{"compound": "AlBN2", "space_group": "P-4m2", "method": "PBE", "mean electronic relative permittivity": 4.825, "long-wavelength refractive index (mean over directions)": 2.197, "birefringence (extraordinary less ordinary index)": 0.005}
{"compound": "rock salt silver chloride", "method": "PBEsol", "mean electronic relative permittivity": 5.470, "long-wavelength refractive index (mean over directions)": 2.339, "birefringence (extraordinary less ordinary index)": 0.000, "experiment": "electronic permittivity 3.9, refractive index 2.07 (face centered cubic, at 600 nm)"}
{"compound": "AuReO4", "space_group": "I41/a", "method": "PBEsol", "remark": "doubtful", "mean electronic relative permittivity": 7.805, "long-wavelength refractive index (mean over directions)": 2.794}
{"compound": "titanium dioxide", "space_group": "P42/nmc", "method": "PBEsol", "mean electronic relative permittivity": 8.087, "long-wavelength refractive index (mean over directions)": 2.844, "birefringence (extraordinary less ordinary index)": -0.447, "experiment": "TiO2 (anatase, I41/amd): refractive index 2.52; TiO2 (phase not stated): size of the birefringence 0.287 (single crystal); TiO2 (rutile, P42/mnm): electronic permittivity 7"}
{"compound": "Mg2GeSiN4", "space_group": "P21", "method": "r2SCAN+D3(BJ)-ATM", "mean electronic relative permittivity": 4.352, "long-wavelength refractive index (mean over directions)": 2.086}
{"compound": "B3 beryllium sulfide", "method": "PBE", "mean electronic relative permittivity": 5.261, "long-wavelength refractive index (mean over directions)": 2.294, "birefringence (extraordinary less ordinary index)": 0.000}
{"compound": "TiSnGeSiO8", "space_group": "P1", "method": "PBEsol", "mean electronic relative permittivity": 2.787, "long-wavelength refractive index (mean over directions)": 1.669}
{"compound": "indium aluminum nitride (InAlN2)", "space_group": "Pmn21", "method": "PBEsol", "remark": "doubtful", "mean electronic relative permittivity": 6.253}